Simulation summary

Task: estimate the r²SCAN result for O6RuSr2Ti [I4/m, no. 87].
Answer: unit cell dimension a 5.538 Å, c-axis length 7.859 Å, theoretical density 5.789 g/cm3 and average nearest-neighbor distance 2.099 Å

Q: What does GFN1-xTB (tight binding) give for ordered Sn0.5Ge0.5 [P63mc, no. 186] ((11-20) biaxial strain, ε = +2.4%)?
A: The strain energy per atom is 10.80 meV/atom and the average in-plane stress (tensile positive) is 2.509 GPa.